Task: estimate the r2SCAN+rVV10 result for the removal of one surface atom as HfF4(g) on m-HfO2(-111), clean before modification, with 5.3 O nm⁻² converted to 2 F each (1.31 nm^2 surface supercell) (remark: not checked against measurements; an upper bound).
Answer: lowest-energy removal cost among the sites examined, any ligands taken off the surface 5.47 eV

Q: What does HSE give for self-trapped holes (a peroxide at charge +2) in amorphous In-Ga-Zn oxide (In:Ga:Zn = 1:4:1) (on atoms within a few Å of an O site at the top of the valence band, originally bonded to Ga at 1.82 Å, Zn at 2.00 Å, In at 2.12 Å) (remark: a learned potential made the glass; not checked against measurements, and a related check on crystals missed; a single hole may be bound too weakly; one site in one model)?
A: The effective correlation energy U is -0.16 eV.

Q: What does r2SCAN on r2SCAN+rVV10 geometries give for one He atom in densified amorphous SiO2 network (diffusion bottleneck of a single cell, in an Si10O10 ring, centered 1.9 Å from the closest atom of the guest-free glass, closest contact d(He–O) = 2.16 Å) (remark: not checked against measurements; the glass is a bond-switching model)?
A: The E_a for permeation (highest transition state on the easiest route through the glass vs. the free gas) is 0.54 eV and the E_a for diffusion (highest transition state on the easiest route through the glass vs. the most stable site) is 0.52 eV.

Q: What does scalar-relativistic ωB97M-V give for an isolated neutral Cr–Se atom pair (pair energy minus the sum of the isolated-atom energies, lowest state found) (remark: not checked against measurements)?
A: The pair interaction energy at an interatomic distance of 0.6 Å is 746.3 eV, the pair interaction energy at an interatomic distance of 0.7 Å is 453.7 eV, the pair interaction energy at an interatomic distance of 0.8 Å is 282.2 eV, the pair interaction energy at an interatomic distance of 0.9 Å is 175.7 eV, the pair interaction energy at an interatomic distance of 1 Å is 110.2 eV and the pair interaction energy at an interatomic distance of 1.1 Å is 69.74 eV.

Task: estimate the HSE result for Y-site Ca in cubic Y2O3 (Ia-3, cubic) (substitutional site 8a, coordination number 6 with O ligands, mean bond length at the site 2.28 Å) (remark: a charge may not be stable; a lower state may be missing; a further charge may be stable; not checked against measurements).
Answer: maximum stable charge state, q_max 2 e

Task: estimate the HSE result for a F interstitial in anosovite-type Ta3N5 (remark: a lower state may be missing; this method missed its lab check).
Answer: lowest stable charge state -1 e

Task: estimate the r2SCAN-D4//PBE0-D3(BJ) result for the gas-phase reaction Hf(OtBu)4 + HF → HfF(OtBu)3 + tBuOH (remark: not checked against measurements; the saddle lies below the separated products; the reactants first form a complex; the barrier from the reactants' complex may be much higher).
Answer: one-step activation enthalpy at 298 K relative to the separated reactants -57.0 kJ mol⁻¹

Task: estimate the HSE06 on r2SCAN geometries result for an O atom (bonded to 1 In, 1 Ga and 1 Zn; 3.38 Å from the defect) at interstitial H (charge +1; as a hydroxyl; nearest metals Ga at 2.3 Å, Zn at 2.6 Å, Zn at 2.7 Å, Ga at 2.9 Å and In at 3.1 Å) in a-InGaZnO4 (low density, 5.53 g/cc) (remark: such values missed their lab check; a learned potential made the glass).
Answer: ¹⁷O NMR quadrupolar coupling parameter C_Q 4.72 MHz

Q: What does ωB97M-V//ωB97X-D3(BJ) give for gaseous Mo(OMe)4 (name: tetramethoxomolybdenum) (remark: a ground state's spin is unsure)?
A: The Mo 4d character of the excess-electron orbital in the relaxed anion is 68 %, the O 2p character of the excess-electron orbital in the relaxed anion is 25 % and the root-mean-square radius of the excess electron's orbital at the optimized anion geometry is 1.6 Å.

Q: What does r²SCAN give for a Si dangling bond back-bonded to three O atoms near the SiO2/Si(110) interface (4.3 Å from interface 2 on the amorphous SiO2 side) (remark: one site in one model; the same calculation in HSE06 missed its lab check)?
A: The energy of the +1/0 charge transition level above the valence-band maximum of silicon is 0.54 eV.

Task: estimate the GGA-PBEsol result for Y-doped wurtzite AlN with Y on 33.3% of cation sites ((0001) layer biaxially strained by -2%, one quasi-random Al32Y16N48 structure, one polar domain) (remark: not checked against measurements).
Answer: piezoelectric modulus e33 1.72 C/m², piezoelectric modulus e31 -0.90 C/m², piezoelectric modulus e15 -0.63 C/m² and effective e31 of a clamped film -1.82 C/m²

Q: What does LAK on r2SCAN geometries give for an O atom (bonded to 2 Ga and 1 Zn; 2.62 Å from the defect) at an O vacancy holding one H (charge -1; as H on metal; the missing O was bonded to 2 Ga and 2 Zn; nearest metals Zn at 1.9 Å, Ga at 2.1 Å, Ga at 2.1 Å, Zn at 2.2 Å and Zn at 3.2 Å) in gallium zinc oxide (amorphous, 1 Ga per 1 Zn) (remark: such values missed their lab check; a learned potential made the glass; metals trap two of the electrons, and in HSE06 such forms are almost never as stable as charge +1)?
A: The ¹⁷O NMR quadrupolar coupling parameter C_Q is 5.53 MHz.